Calculated properties

With PBEsol ΔSCF on r2SCAN+rVV10 geometries, we obtain for a surface Cu atom (bonded to 9 Cu, and to N of the adsorbate; 0.3 Å above the adsorbate-free surface's top heavy atom; one of 2 alike) beside intact adsorbed Hf(NEtMe)4 on pristine Cu(111) (adsorbate coverage of 0.67 per nm²) (remark: its lab check passed, but had no case like this) a Cu 2p3/2 BE (vs. EF, one-point calibration to experiment) of 932.56 eV and a ΔEB(Cu 2p3/2) relative to the substrate line of -0.25 eV.
Calculations on outward diffusion of B at the Al-terminated γ-TiAl(110) surface (indices of the four-atom cell, 1.5 B atoms/nm², from its most stable site up to 2.15 Å deep to that on the surface) with RPBE on rescaled rev-vdW-DF2 geometries (remark: not checked against measurements) yield an overall classical barrier height (ZPE excluded) of 1.74 eV.
With optB86b-vdW, we obtain for 5-layer InSe in the AbbA/CaaC/AbbA/CaaC/AbbA configuration (anion positions in capital letters, lowest atomic plane first) (remark: not checked against measurements; sensitive to the choice of valence shells) an interlayer E_bind (per interface) of 18.83 meV Å⁻².
With CCSD(T)//ωB97X-D3(BJ), we obtain for the homogeneous gas reaction in which SiH2I2 and SiH(CH3)3 swap ligands to yield SiH3I and SiI(CH3)3 (remark: not checked against measurements; part of the path wasn't followed, so the barrier may be higher; its basis overbinds saddles with such heavy atoms, so the barrier is probably too low) a Δ‡H at 298 K (singlet PES, referenced to separated reactants) of 141.6 kJ/mol.
With LAK on r2SCAN geometries, we obtain for an O atom (bonded to 1 In and 2 Ga; 3.41 Å from the defect) at interstitial H (charge -1; as a hydroxyl; nearest metals Ga at 2.4 Å, Ga at 2.6 Å, In at 2.6 Å, Ga at 2.7 Å and In at 3.0 Å) in a-InGaO (In:Ga = 1:2) (remark: such values missed their lab check; a learned potential made the glass; metals trap two of the electrons, and in HSE06 such forms are almost never as stable as charge +1) a ¹⁷O quadrupole coupling C_Q (eQV_zz/h) of 2.19 MHz.
Calculations on interstitial Ti in wurtzite gallium nitride (P63mc) (charge state +4) with DFT (r2SCAN) yield a Bader partial charge q on one gallium atom lying 2.7 Å from the defect center of 1.58 e, an average net Bader charge of 2 gallium atoms at a distance of 3.7 Å from the defect centre of 1.64 e and a Bader partial charge q on one nitrogen atom lying 3.7 Å from the defect center of -1.59 e.
Calculations on a surface N atom (bonded to 2 H and Si, and to Zr of the adsorbate; 0.4 Å below the adsorbate-free surface's top heavy atom) beside the adsorbed product of the step N-H* + Zr(NMe2)4 → N-Zr(NMe2)3* + HNMe2 on α-cristobalite SiO2(101) with a surface NH2 density of 4.9 nm⁻² (adsorbate coverage of 0.61 per nm²) with r2SCAN+rVV10 (remark: one of several forms of this termination; the surface is metastable, as it has a lower form; the product may have lower forms) yield a r(N-H) of 1.02 Å, a r(N-Si) of 1.75 Å and a N–Zr(ads) bond length of 2.61 Å.
With r2SCAN+rVV10, we obtain for monolayer H-MoTe2 on a polar α-In2Se3-type Ga2Te3 monolayer (2×2 on √3×√3 cells, rotated by 30°, the polar layer strained to fit, the polar layer's dipole away from H-MoTe2, which lies on its sixfold side) (remark: not checked against measurements) a calculated energy gap of 0.17 eV.
With rev-vdW-DF2//r2SCAN+rVV10, we obtain for the etch step *OH + *OH → *O + H2O(g) (H2O forming from OH and a neighbouring OH; once the site has reacted with 2 HBr) on clean monoclinic WO3(001) surface (A = 1.08 nm² per surface cell) (remark: not checked against measurements) an energy of the desorbed gaseous product relative to its adsorbed state of 0.69 eV.
Calculations on the second transition state in the aqueous cleavage of the Si-H bond of SiH(SiH3)F-H (a cluster model of silicon) by HF (3 further explicit waters, etchant at 1 mol/L, associative path; at this point: Si-H breaks and H transfer) with ωB97M-V/SMD//B3LYP-D4 yield a Wiberg index of the scissile Si–H bond to the leaving group of 0.37, a partial charge on the central Si from IAO population analysis of 1.19 e and an IAO charge on the leaving H of -0.29 e.
With HISS, we obtain for C on As's site next to a vacancy of Ga in zinc-blende GaAs (F-43m) (net spin 1 μB at charge -1 and 2 μB at charge -2, in a metastable form at charge -1) (remark: may be a broken-symmetry spin state; the pair isn't bound at some charges) a generalized coordinate change ΔQ, charge states -1/-2 of 4.34 amu^½ Å and a maximum displacement of any atom between the q = -1 and q = -2 geometries of 0.38 Å.
With TASK, we obtain for an O vacancy near the interface of orthorhombic HfO2(100) on amorphous Al2O3 (0.1 Å into the amorphous Al2O3 from interface 2, at a site bonded to 2 Al + 2 Hf) (remark: one site in one model; the same calculation in HSE06 missed its lab check) an effective correlation energy U_eff at charge state 0 of 1.07 eV and an effective correlation energy U_eff at charge state -1 of 0.41 eV.
With DFT (r2SCAN), we obtain for cleavage through a sheet of Ni on Ti sites in the (100) plane of TiN (Fm-3m) (2.79 Ni per nm² or 1 per 4 primitive cells of the plane, neutral cell, cut between atomic planes 2.12 Å apart, with Ti and N outermost on both sides) a traction at a rigid opening displacement of 0.25 Å of 28.1 GPa, a traction at a rigid opening displacement of 0.38 Å of 30.4 GPa, a traction at a rigid opening displacement of 0.45 Å of 30.1 GPa, a traction at a rigid opening displacement of 0.65 Å of 26.6 GPa, a traction at a rigid opening displacement of 0.9 Å of 19.6 GPa and a traction at a rigid opening displacement of 1.4 Å of 9.09 GPa.
Calculations on a single Ta adatom at a close-packed step on the Rh(100) surface with transition-state theory on PBEsol (remark: the same calculation in r2SCAN+rVV10 missed its lab check on barriers) yield an intralayer hop rate per path on the terrace, 25 °C of 4.3e-12 s⁻¹, an intralayer hop rate per path on the terrace, 100 °C of 2.5e-07 s⁻¹, an intralayer hop rate per path on the terrace, 250 °C of 0.066 s⁻¹ and an intralayer hop rate per path on the terrace, 400 °C of 67 s⁻¹.
Calculations on oxygen vacancy near the Al2O3/In0.5Ga0.5As(110) interface (2.5 Å into the amorphous Al2O3 from interface 2, the lower (110) face of In0.5Ga0.5As against Al2O3, at a site bonded to 3 Al) with DFT (r2SCAN) (remark: one site in one model; shallow levels aren't counted) yield a lowest-energy charge state over the entire In0.5Ga0.5As bandgap of 0.00 e.
With DFT (r2SCAN), we obtain for the oxygen vacancy complexed with hydrogen in the vicinity of the interface of amorphous Al2O3 with bixbyite-type In2O3(001) (z = 5.2 Å into amorphous Al2O3, with z = 0 at interface 1) (remark: one site in one model; the defect moves or rebonds away from this site; a lower structure may be missing; the passivant doesn't stay bonded at the defect; includes a wider rearrangement of the stack; not checked against measurements) a binding energy (positive if bound) relative to interstitial H 4.9 Å into the amorphous Al2O3 (Fermi level at the VBM of bixbyite In2O3) of 0.59 eV and a binding energy (positive if bound) relative to interstitial H 4.9 Å into the amorphous Al2O3 (Fermi level at the CBM of bixbyite In2O3) of 0.59 eV.
Calculations on an O atom (in C12H9Co2O6; bonded to C; O-C 1.17 Å; one of 4 alike) of reacted dicobalt hexacarbonyl tert-butylacetylene (split into C12H9Co2O6 (on Pt) and H (on Pt)) on pristine Pt(111) (adsorbate coverage of 0.94 per nm²) with PBEsol ΔSCF on r2SCAN+rVV10 geometries (remark: not checked against measurements; other products may be lower) yield a ΔEB(O 1s) + Φ(adsorbate-free surface), relative to gaseous Co2(CO)6(HC≡CtBu), O bonded to C of -2.61 eV.
With LAK on r2SCAN geometries, we obtain for GaAlAs2 (P-4m2) with Be on 12.5% of the Ga sites (1.4×10²¹ cm⁻³) (ordered alloy, periodic array of neutral dopants, at the undoped r2SCAN lattice, no spin-orbit coupling) (remark: not checked against measurements) a doping-induced energy shift of the bottom level of the split CB edge manifold of 0.064 eV, an unfolding weight of the lowest-energy CBM sublevel of 50 %, an energy shift on doping of the second-lowest component of the split conduction band minimum of 0.274 eV and a spectral weight of the first excited sublevel of the split conduction band minimum (CBM) of 46 %.
With rev-vdW-DF2, we obtain for a 4-atom Co cluster on the bare α-MoO3(010) surface (lowest-lying isomer found, unreacted with the support) (remark: the same calculation in r2SCAN+rVV10 missed its lab check; may include a change of the surface itself; an atom lies within the surface; the flat form isn't level) an energy per metal atom referenced to the bulk phase of the metal of 1.16 eV, an Eb = (E_slab + n E_atom − E_cluster/slab)/n of 4.01 eV and a binding energy relative to separate adsorbed clusters of 2 and 2 atoms (positive if bound) of -0.06 eV.
Calculations on interstitial Ni in Si-rich a-SiN:H (13 at.% H) (Fermi level in the centre of the gap) with PBEsol on r2SCAN geometries (remark: not checked against measurements; the glass is a bond-switching model) yield a most stable charge state of 0.00 e.
Calculations on a Hf-on-Ta substitution in Ta4N5 (tantalum nitride) (I4/m) (chemical-potential range limited by precipitation of the pure elements or by vacancies forming spontaneously, without other compounds as competing phases) with PBEsol on r2SCAN geometries (remark: not checked against measurements) yield a defect formation energy of dissolved Hf, Ta-rich chemical potentials, bulk Hf reference of -1.20 eV and a defect formation energy of dissolved Hf, N-rich chemical potentials, bulk Hf reference of -4.03 eV.
With LAK on r2SCAN geometries, we obtain for an O atom (bonded to 2 In and 2 Ga; 2.75 Å from the defect) at an O vacancy (charge 0; the missing O was bonded to 1 In and 3 Ga; nearest metals Ga at 1.5 Å, Ga at 2.0 Å, Ga at 2.4 Å, In at 2.5 Å and Ga at 3.2 Å) in amorphous multicomponent oxide with In, Ga and Zn cations in a mole ratio of 1:4:1 (remark: such values missed their lab check; a learned potential made the glass; the sign means little, as η is near 1) a ¹⁷O quadrupole coupling C_Q (eQV_zz/h) of 2.95 MHz.
Calculations on the saddle point for gas-phase formation of W(SiF2CH3)(CH3)5 from W(CH3)6 and SiF2 by insertion (on the S = 0 spin surface) with ωB97X-V yield a magnitude of the imaginary wavenumber of 96 cm^-1 and a Hirshfeld charge of the first reactant fragment of 0.02 e.
With DFT (PBEsol), we obtain for Ca/Ti co-substituted wurtzite Al0.67Sc0.33N with cation-site fractions of 8.33% Ca and 8.33% Ti (zero pressure, one Al24Sc16Ti4Ca4N48 SQS) (remark: the same calculation in r2SCAN+rVV10 missed its lab check; functionals disagree widely) a thickness coupling coefficient kt² of 36.0 %.
With RPBE on r2SCAN geometries, we obtain for interstitial Sn in hafnium diboride (P6/mmm) (remark: not checked against measurements; may not be converged with the cell's size; it pushes an atom of B off its site) a solution energy of Sn relative to bulk Sn of 13.37 eV.
Calculations on an O atom (bonded to 3 Al at 1.79 to 1.82 Å; 2.6 Å from the defect's centre; 5.3 Å into the amorphous Al2O3 from the other interface) at an O vacancy with added N (charge 0; spin moment 1 μB; 5.2 Å into the amorphous Al2O3 from the interface) in a stack of amorphous Al2O3 on amorphous InGa3Zn2O8 with HSE06 ΔSCF (remark: atoms' shifts narrowly missed their lab check; one small model of the interface; the mean of any spin-split line; includes a wider rearrangement of the stack) yield an O 1s binding energy shift relative to the average inside the defect-free amorphous Al2O3 of -0.14 eV.
With ωB97X-D3(BJ), we obtain for the reactant complex of the gas-phase protolysis Pt(CH3)(cod)F + HF → Pt(cod)F2 + CH4 (singlet; cod: 1,5-cyclooctadiene) a molar entropy at 298 K and 1 bar referenced to the isolated reactants of -130.5 J/(mol K), a F···H separation in the additional bonding contact between the reactants of 1.48 Å, a Mayer bond order of the additional F–H bond between the two reactants of 0.16 and a Hirshfeld charge of the first reactant fragment of 0.16 e.
With PBE0-D3(BJ) on r2SCAN+rVV10 geometries, we obtain for the reaction C-C + HBr → C-Br + H-C of one molecule with one C-C bond in hydrogenated amorphous carbon (a-C:H) with 36% H (modelled as C96H54) (at one 1.58 Å bond picked as typical, with the attacked C bonded to 2 H and 2 C, and the leaving C to 1 H and 3 C at angles of 101°, 106° and 113° to the bond) (remark: the glass is a bond-switching model; the highest of 2 saddles) a calculated zone-center band gap of the transition-state supercell of 2.76 eV.
With DFT-LDA, we obtain for Pca2₁ ZrO2 with 3.12% Zn on cation sites, compensated by vacancies on 1.56% of O sites ((001)-oriented film at -2% epitaxial strain, biaxial, one Zr31ZnO63 special quasirandom structure, uniform switching through the t-phase) (remark: not checked against measurements) a polarization switching barrier of 25.4 meV per formula unit, an end-point energy difference of the switching path (final minus initial) at fixed dopant arrangement of 9.2 meV per formula unit and a spontaneous polarisation along c, taken as half the switched charge of 56.7 μC/cm².
Calculations on the gas-phase dissociative ionization e⁻ + Pt(OH)(acac) → Pt(acac) + OH⁺ + 2 e⁻ (acac: acetylacetonato) with PBE0-D3(BJ)//ωB97X-D3(BJ) (remark: not checked against measurements) yield a 0 K thermochemical limit for the reaction of 16.53 eV.
Calculations on the reaction Zr* + 4 F* + 4 HBr(g) → Zr vacancy + ZrBr4(g) + 4 HF(g) at a top Zr atom (originally bonded to 6 F) on amorphous form of ZrF4 (A = 1.39 nm² per surface cell) with ωB97M-V//r2SCAN+rVV10 (remark: r2SCAN+rVV10 missed its lab check on which materials etch; one site of one small amorphous model) yield a total reaction energy per atom removed of 3.82 eV.
With HSE06 + one-dimensional multiphonon theory, we obtain for a Cr-on-Ti substitution in rutile titanium dioxide (spin magnetic moments of 1 and 2 μB in charge states +1 and 0, respectively) (remark: depends on the cell's size; other routes probably dominate; such values missed their lab check badly, and real capture can be far faster) an electron trapping cross-section at room temperature, direct multiphonon mechanism, trap charge +1 before capture of 3.1e-23 cm², an electron trapping cross-section at 150 K, direct multiphonon mechanism, trap charge +1 before capture of 2.9e-24 cm², an electron trapping cross-section at 450 K, direct multiphonon mechanism, trap charge +1 before capture of 2.6e-22 cm², an electron capture coefficient Cn at room temperature by direct multiphonon capture, initial charge state +1 of 3.9e-16 cm³/s and an activation energy of the electron capture cross-section near 300 K, charge state +1 of 0.12 eV.